Q: What does r2SCAN+rVV10 give for KLaYMnO5 (Imm2) (remark: doubtful: the cell and its end members may not have kept one structure)?
A: The energy of mixing from KY2MnO5 and KLa2MnO5 in the Immm structure is 13.29 meV/atom.